Calculated properties

Calculations on LaMn2SiN [Cmcm] with DFT-PBEsol (remark: not the ground state) yield a longitudinal sound velocity vl (polycrystalline) of 6.187 km s⁻¹, an isotropic aggregate VS of 3.381 km s⁻¹ and an elastic Debye temperature θD of 465.2 K. Calculations on Pd4CuNiIn6 [I4/mmm] with DFT-PBEsol yield a longitudinal sound velocity vl (polycrystalline) of 4.137 km s⁻¹, an isotropic aggregate VS of 1.811 km s⁻¹ and an elastic Debye temperature θD of 238.6 K. With DFT-PBEsol, we obtain for ZrVS4 [Pc] a longitudinal sound velocity vl (polycrystalline) of 5.780 km s⁻¹, an isotropic aggregate VS of 3.058 km s⁻¹ and an elastic Debye temperature θD of 386.7 K. Calculations on HfTiZr8In2 [C2/m] with DFT-PBEsol yield a longitudinal sound velocity vl (polycrystalline) of 4.457 km s⁻¹, an isotropic aggregate VS of 2.194 km s⁻¹ and an elastic Debye temperature θD of 264.3 K.